Formula, Symmetry, Theory, γ_surf [J m-2]
Hf₅BSb₃(112̄0) surface, "P6₃/mcm, No. 193", r²SCAN, 1.22
Sr₂Ti₂O₅(101) surface, "P4/mmm, No. 123", r²SCAN, 1.14
Zr₅In₂C₃(0001) surface, "R3̄m, No. 166", r²SCAN, 1.70
V₁₀Ge₃Si₃(131) surface, "Fmm2, No. 42", r²SCAN, 2.13